Computed values

r2SCAN run on Ca2Pd4GaSi3 in P-4m2 finished: resistivity times mean free path along worst axis = 19.9 ×10⁻¹⁶ Ω m²
r2SCAN run on SrSnIrO6 in P-31c finished: electron mass (in the ab plane) = 1.6 m_e, electron mass (along c) = 8.1 m_e
r2SCAN run on Sr3In2Ge4 in C2/m finished: sunlight absorbed by an opaque piece = 51 %, daylight through a 10 nm film = 20 %, width of hyperbolic range = 0.00 eV, mean interband ε2 from 800 to 2500 nm = 13
r2SCAN run on BaCa2 in C2/m finished: magnetic moment = 0.03 μB per atom
r2SCAN run on AlTi4N2S in P-6m2 finished: states at the Fermi level per eV per atom of its element (Al 3p) = 0.17, states at the Fermi level per eV per atom of its element (Ti 3d) = 0.94, states at the Fermi level per eV per atom of its element (N 2p) = 0.065, states at the Fermi level per eV per atom of its element (S 3p) = 0.048
r2SCAN run on Ti4AgGa5 in P4/mmm finished: formation energy = -0.41 eV per atom
r2SCAN run on Hf4ON in I41md finished: formation energy = -1.58 eV per atom
r2SCAN run on La8Ag2Al in C2/m finished: permittivity at 633 nm (ε1) = -12, permittivity at 633 nm (ε2) = 22